formula  space group  case  theory  remark  surface energy [J/m2]
Mn₂Pt₂AlSi  #11  (101̄)-oriented surface  r2SCAN  -  1.4
AgGaS₂  #227  (311)-oriented surface  r2SCAN  -  0.2
Mg₃InN₃  #160  (101̄7)-oriented surface  r2SCAN  may be polar  1.6
spinel Mg₂SiO₄  -  (310)-oriented surface  r2SCAN  -  1.8
InTi2Se4  Fd-3m  (110) surface  r2SCAN  -  0.5
Al2W3N6  Cm  (13-1) surface  r2SCAN  may be polar  2.9
MnFeB  Ima2  (110) surface  r2SCAN  -  2.4
Ba₂ZnAs₂  #72  (110)-oriented surface  r2SCAN  -  0.5
Mn₄SiB₂  #65  (061)-oriented surface  r2SCAN  -  2.0
BaBiMgOsO6  R3  (0001) surface  r2SCAN  may be polar  1.0
ZrNb₃Fe₈  #156  (011̄3)-oriented surface  PBEsol  -  3.0
HgGeSe  #11  (111)-oriented surface  r2SCAN+rVV10  perhaps lowered by a distortion  0.4
TiMnGe  #189  (112̄1)-oriented surface  r2SCAN  -  1.7
Hf₂ZrTaFe₈  #156  (101̄1)-oriented surface  r2SCAN  -  2.6
NaCdBi  #186  (101̄2)-oriented surface  r2SCAN+rVV10  -  0.6
ScCrS₃  #182  (101̄1)-oriented surface  r2SCAN  may be polar  0.8
Nb₂V₄O₉  #165  (0001)-oriented surface  r2SCAN  -  1.6
PoTeSe  #11  (111̄)-oriented surface  r2SCAN+rVV10  perhaps lowered by a distortion  0.3
LiBO₂  #9  (010)-oriented surface  r2SCAN  -  0.8
Mn₅SiO₁₂  #65  (010)-oriented surface  r2SCAN+U  -  1.3
Cs₄Sb₂IBr₂Cl₉  #119  (110)-oriented surface  r2SCAN  may be polar  0.1
SrI₂  #61  (211)-oriented surface  r2SCAN  -  0.2
V₃Rh₂  #139  (107)-oriented surface  r2SCAN  -  2.5
LiGaS2  Pna21  (010) surface  r2SCAN  -  0.5
Rb₅Zr₄F₂₁  #4  (101)-oriented surface  r2SCAN+rVV10  -  0.3
Na₂Se₂O₇  #43  (010)-oriented surface  r2SCAN  -  0.3
Li₃BiO₄  #136  (001)-oriented surface  r2SCAN  -  0.8
La₂CuAlO₆  #155  (101̄1)-oriented surface  r2SCAN+U  may be polar  1.5
Nb₃Pd  #223  (100)-oriented surface  r2SCAN  -  2.5
HgZn₂In₄Se₉  #5  (203̄)-oriented surface  r2SCAN+rVV10  -  0.6
ZrMn₄Si₂  #136  (221)-oriented surface  r2SCAN  -  1.9
LaGaAl  P-6m2  (0001) surface  r2SCAN  -  1.3